{"compound": "Mg3Rh3Ge", "space_group": "R-3m", "system": "point defect V_Ge[0], 28-atom simulation cell, with respect to the elemental phases", "method": "vdW-DF-cx", "remark": "doubtful: it includes the strain energy of another functional's geometry", "ΔEf [eV]": 3.72}
{"compound": "Mg6LaSc", "space_group": "P4/mmm", "system": "point defect Sc_La[0], 32-atom simulation cell, with respect to the elemental phases", "method": "mBEEF", "remark": "doubtful: it includes the strain energy of another functional's geometry", "ΔEf [eV]": 0.49}
{"compound": "IrB3", "space_group": "P63/mmc", "system": "neutral B vacancy (6-fold site), 32-atom cell, Ir-rich", "method": "r²SCAN", "ΔEf [eV]": 0.57}
{"compound": "Sc2GeSe4", "space_group": "R3m", "system": "point defect V_Sc[0] (site 1 of 2), 28-atom simulation cell, with respect to the elemental phases", "method": "N12", "remark": "doubtful: it includes the strain energy of another functional's geometry", "ΔEf [eV]": 5.11}
{"compound": "Ti3Cu2O", "space_group": "P4132", "system": "point defect V_Cu[0], 24-atom simulation cell, with respect to the elemental phases", "method": "HSE", "remark": "doubtful: it includes the strain energy of another functional's geometry", "ΔEf [eV]": 1.90}
{"compound": "KZnSb", "space_group": "P-6m2", "system": "neutral K vacancy, 24-atom cell, from the pure elements", "method": "GGA-PBEsol", "remark": "doubtful", "ΔEf [eV]": 1.97}
{"compound": "Hf6O", "space_group": "P-31m", "system": "point defect N_i[0], Hf-rich limit, 28-atom supercell", "method": "MS-PBEl", "remark": "doubtful: it includes the strain energy of another functional's geometry", "ΔEf [eV]": -3.44}
{"compound": "Hf5TaC2", "space_group": "P3m1", "system": "point defect V_C[0] (next to 6 Hf), 32-atom simulation cell, with respect to the elemental phases", "method": "SevenNet-l3i5 (machine-learned potential)", "ΔEf [eV]": 1.99}
{"compound": "PtSeTe", "space_group": "P3m1", "system": "point defect Te_Pt[0] (site 5 of 5), 45-atom simulation cell, with respect to the elemental phases", "method": "PET-OMat-S (machine-learned potential)", "remark": "doubtful: it includes the strain energy of another functional's geometry", "ΔEf [eV]": 1.96}
{"compound": "PtAu3", "space_group": "Pmm2", "system": "point defect C_i[0], Pt-rich limit, 32-atom supercell", "method": "vdW-DF-C09", "remark": "doubtful: it includes the strain energy of another functional's geometry", "ΔEf [eV]": 2.36}
{"compound": "HfZr3NbN5", "space_group": "I4mm", "system": "point defect Nb_Hf[0], 50-atom simulation cell, with respect to the elemental phases", "method": "vdW-DF2", "remark": "doubtful: it includes the strain energy of another functional's geometry", "ΔEf [eV]": 1.20}
{"compound": "CoNi2CuAl4", "space_group": "R-3m", "system": "point defect Al_Ni[0], 32-atom simulation cell, with respect to the elemental phases", "method": "GGA-PBEsol", "ΔEf [eV]": 2.02}